Computed values

| Crystal | Symmetry | System | Functional | ΔE_sub [eV] |
|---|---|---|---|---|
| SiO2 | I-42d | Cd substituting for Si, 1 in 16 | r2SCAN+rVV10 | 11.31 |